Formula  Space group  System  experiment  Functional  Remark  Electron affinity [eV]
AgCl  P42/mnm  (110) surface, 12.5 Å film  AgCl (Fm-3m): electron affinity 3 eV  HISS  doubtful: the cells may differ in a second way, such as a distortion that only some of them made, so their differences needn't come from the stated change  4.30
barium scandium gold telluride (BaScAuTe3)  P21/m  (010) face, 13.0 Å thin film  -  DFT-HSE06  -  3.36
BaZn2Bi2 intermetallic  P-3m1  (10-11) face, 10.8 Å thin film  -  DFT-HSE06  -  3.35
Sc2GeTe(11-20) slab  R3m  4.0 Å thin film  -  DFT-PBEsol  -  4.00
Sn2GeSi  I-42d  (110) surface, 6.4 Å film, hydrogen-capped  -  HISS  -  3.09
Mg2Pb2Se3Te  P1  (010) surface, 8.3 Å film  -  HISS+SOC  -  3.63
calcium peroxide (CaO2)  -  (001)-oriented film, ≈14 Å thick, Ca → Mg substitution at the outermost Ca sites  -  DFT-PBEsol  -  3.48
K2PdF3Br(010) slab  Amm2  9.9 Å thin film  -  DFT-r2SCAN  -  3.92
Ca2LaBiO6  R-3  (11-20) surface, 6.0 Å film  -  DFT-PBEsol  -  4.32
Cu2HgGeS3Se(010) slab  Cm  3.9 Å thin film  -  HISS  -  4.22
CoSnF6  R-3  (10-10) surface, 6.0 Å film  -  HSE12  -  4.82
CuBiSeTe  -  2D form  -  HSE12  -  4.40
LaHCl2  R3m  2D form, 2L  -  r²SCAN+D3(BJ)  -  3.24
SrAgBi intermetallic  F-43m  (110) face, 10.0 Å thin film  -  DFT-PBEsol  -  3.48
Cu2MoBr6  -  sheet  -  DFT-HSE06  -  6.06
Pb2STe(11-20) slab  R3m  12.8 Å thin film  -  MS0  -  3.50
orthorhombic silver indium selenide(100) slab  -  14.6 Å thin film  -  DFT-PBEsol  -  4.95
hafnium cobalt phosphide (Hf4CoP)  P4/mcc  (101) face, 6.1 Å thin film  -  DFT-PBEsol  -  3.70
HfNH(110) slab  F-43m  10.4 Å thin film  -  DFT-HSE06  -  2.20
magnesium cadmium selenide (MgCd4Se5)  I-4  (100) face, 4.8 Å thin film  -  HISS  -  4.06
AlSiO3  -  (10-10)-oriented film, with a thickness of about 8 Å, orientation given in the ordered crystal's own axes  -  N12-SX  -  1.59
In4Se3S  P2/m  2D form, layer number N = 1  -  r²SCAN+D3(BJ)  doubtful  4.27
barium silver bismuth sulfide (BaAgBiS3)  P21/m  (001) face, 8.8 Å thin film  -  r²SCAN+D3(BJ)-ATM  -  3.41
Hf2ZrS4Te2  C2/m  2D form, layer number N = 1  -  rVV10  -  5.05
sphalerite zinc telluride(110) slab  -  4.3 Å thin film  ZnTe (cubic, F-43m): electron affinity 3.5 eV  HSE06@PBE  -  2.71
ZnAlAsS(11-20) slab  R3m  9.8 Å thin film  -  HISS  -  3.70
RuPS  P21/c  (001) surface, 5.4 Å film  -  DFT-HSE06  -  5.04
Hf2ZrS3Se3  P31m  2D form, layer number N = 1  -  mTASK  doubtful  4.55
cesium lithium titanium fluoride (CsLiTiF6)  P312  (11-20) face, 5.3 Å thin film  -  DFT-PBEsol  -  3.75
ScBr3  R-3  sheet, 3 layers  -  HSE06+D3  doubtful: the cell may not be fully relaxed  3.66
MgBiS2Br(100) slab  C2/m  18.9 Å thin film  -  DFT-r2SCAN  -  3.85
MgZn3Se3Te(11-20) slab  R3m  10.3 Å thin film  -  DFT (LDA)  -  3.99